compound  symmetry  functional  remark  mixing enthalpy with respect to I4/mcm TlS and I4/mcm InS [meV atom⁻¹]
TlIn3S4  I-42m  vdW-DF  doubtful: the cell and its end members may not have kept one structure  98.04